Simulation summary

orthorhombic zinc silicon nitride (Pna2_1, No. 33), +4.5% shear strain between [001] and [100] by HSEsol → calculated E_gap 4.72 eV
ordered Ga0.8Al0.2P (I-4m2, No. 119), at 4.5 GPa by TASK → absorption edge at α = 10 μm⁻¹ 3.916 eV, reflectivity R(λ = 589 nm) 24.26 %, real part of the complex refractive index at 589 nm 2.941, k at 589 nm 0.000, k at 193 nm 3.023
ordered W0.5Mo0.5PAs (Cm, No. 8) by PET-OMat-S (machine-learned potential) → volume 16.0 Å³/atom
FeN3O3Br (P6_3mc, No. 186), at 1 GPa by HSE06+D3 (remark: doubtful) → average electron effective mass 5.42 m_e
La2S2Te (R3m) by rev-vdW-DF2 (remark: doubtful) → unit-cell parameter c 27.99 angstrom
C7H7ClO4 (P-1, No. 2), at 1 GPa by HSE06+D3(BJ) (remark: doubtful: the cell isn't fully relaxed) → average electron effective mass 5.25 m_e
CoPtGeSi (Pmc21) by PBEsol → calculated E_gap 0.00 eV
PbSbSe2I (C2/m, No. 12), at 6 GPa by PBEsol → volume 27.6 Å³/atom